Simulation summary

Formula, Case, Method, Bader charge of the reacting Hf atom at the transition state [e], Bader charge of the reacting F atom at the transition state [e], Bader charge of the reacting Al atom at the transition state [e], Bader charge of the reacting C atom at the transition state [e]
HfF₄(100) facet, "ligand transfer F* + Al(C2H5)3 → C2H5* + AlF(C2H5)2, which hands C2H5 to a top Hf atom (originally bonded to 6 F), cell area 1.52 nm²", r2SCAN+rVV10, 2.77, -0.86, 2.39, -0.47